Calculated properties

## amorphous In-Ga-Zn oxide (In:Ga:Zn = 1:4:1), Zn atom (neighbours O at 1.95, 1.99 and 2.07 Å; nearest metal Ga at 2.84 Å; 1.66 Å from the defect) at an O vacancy (charge +1; the missing O was bonded to 2 Ga and 1 Zn; nearest metals Ga at 1.7 Å, Zn at 1.7 Å, Ga at 2.9 Å, Ga at 3.1 Å and Ga at 3.3 Å)
r2SCAN results
remark: a learned potential made the glass; this form is never the stable one in HSE06
Ns↑ − Ns↓ in the atom's PAW sphere: 0.021 electrons
p-projected spin density integrated over the atomic PAW sphere: 0.020 electrons
d-projected spin population within the atomic PAW sphere: 0.018 electrons

## a-InGaZnO₄, In atom (neighbours O at 2.08, 2.12, 2.23, 2.33 and 2.35 Å; nearest metal Ga at 2.83 Å; 3.31 Å from the defect) with the most spin in its sphere at an O vacancy holding one H (charge 0; as H on metal; the missing O was bonded to 1 In, 2 Ga and 1 Zn; nearest metals Ga at 1.8 Å, Zn at 2.1 Å, In at 2.3 Å, Ga at 2.4 Å and In at 3.3 Å)
HSE06 on r2SCAN geometries results
remark: a learned potential made the glass; it may ionize in a larger cell; this form is never the stable one in HSE06
Ns↑ − Ns↓ in the atom's PAW sphere: 0.128 electrons
p-projected spin density integrated over the atomic PAW sphere: 0.056 electrons
d-projected spin population within the atomic PAW sphere: 0.009 electrons